Calculated properties

cubic ordered Mg0.25Zn0.75Se [P-43m, no. 215], interstitial hydrogen (H(i)), ordered alloy; r2SCAN; closest hydrogen–selenium distance, charge state +1 1.48 Å; closest hydrogen–zinc distance, charge state -1 1.63 Å